Fe$_3$C$_2$ (I4/mmm, #139); SevenNet-l3i5 (machine-learned potential) (remark: doubtful: it relaxed to a cell whose proportions differ from the given one's by over 8%); K$_0$: 336 GPa
CaLa$_3$In$_4$ (I4mm, #107); PET-OMat-S (machine-learned potential); K$_0$: 43 GPa
ordered In$_{0.6}$Ga$_{0.4}$P$_{0.6}$As$_{0.4}$ (Imm2, #44); PET-MAD-S 1.6 (machine-learned potential); K$_0$: 65 GPa
TiVSi4 (Amm2); PET-OMAD-S (machine-learned potential); K$_0$: 145 GPa
CoCu$_2$ (Fm$\bar{3}$m, #225); DFT (PBE); K$_0$: 105 GPa
Ag2NiSn (Pmn21); SevenNet-l3i5 (machine-learned potential); K$_0$: 104 GPa
Hf2Se3S (Cm); PET-OMat-S+D3(BJ) (machine-learned potential); K$_0$: 38 GPa
AgInCuSn (Pmn2$_1$, #31); SevenNet-l3i5 (machine-learned potential); K$_0$: 59 GPa
Bi$_3$AsAl$_4$O$_{12}$ (R3m, #160); MACE-MPA-0 (machine-learned potential); K$_0$: 111 GPa
PdAuSn$_8$ (C222, #21); DFT (PBEsol); K$_0$: 65 GPa
ordered CdS$_{0.5}$Te$_{0.375}$Se$_{0.125}$ (P3m1, #156); Stillinger-Weber (force field); K$_0$: 51 GPa
VTaC$_2$ (P4/mmm, #123); DFT (PBE); K$_0$: 308 GPa